First-principles data

Crystal & Space group & Case & Theory & Maximum long-time d-shell magnetic moment in the paramagnetic phase [Bohr magnetons] & Largest instantaneous d-shell moment m_inst [Bohr magnetons] \\
\hline
hexagonal Zr2Hf & P-62m, no. 189 & zirconium-site niobium (next to 6 Hf and 6 Zr), 1 in 24 & PBEsol+DMFT & 0.184 & 1.799 \\
Sc3MnNi2 & P4/mmm & - & PBEsol+DMFT & 3.306 & 3.506 \\